DFT results

| crystal | system | functional | remark | result |
|---|---|---|---|---|
| β-Si3N4(0001) (6.0 NH2/nm², 6.0 NH/nm²) | N atom (in a molecule with no bond to the surface; bonded to 2 C and Si; accepting an H bond from N; one of 3 alike) of intact adsorbed SiH(NMe2)3, coverage 0.67 per nm² | r2SCAN on r2SCAN+rVV10 geometries | - | Bader charge of N (ground state) -1.56 e; Bader charge of N (with the core hole, counting its charge) -1.33 e; adsorbate's gain of Bader electrons with the core hole (which overstates the charge transfer) 0.07 |
| bare Al(111) | N atom (bonded to 2 C and Hf; one of 2 alike) of intact adsorbed HfCp(NMe2)3, coverage 0.91 per nm² | r2SCAN on r2SCAN+rVV10 geometries | - | Bader charge of N (ground state) -1.28 e; range of the initial-state N 1s shifts over the like atoms (highest less lowest) 0.17 eV |
| AlN(10-10) fully covered with Al-NH2 and N-H groups (one NH2 per top Al, one H per top N) | surface N atom (bonded to 2 H and Al, and to Zr of the adsorbate; donating an H bond to N; 0.1 Å above the adsorbate-free surface's top heavy atom) beside the adsorbed product of the step N-H* + ZrCp(NMe2)3 → N-Zr(C5H5)(NMe2)2* + HNMe2, coverage 1.08 per nm² | r2SCAN on r2SCAN+rVV10 geometries | the product may have lower forms | Bader charge of N (ground state) -1.56 e; Bader charge of N (with the core hole, counting its charge) -1.42 e |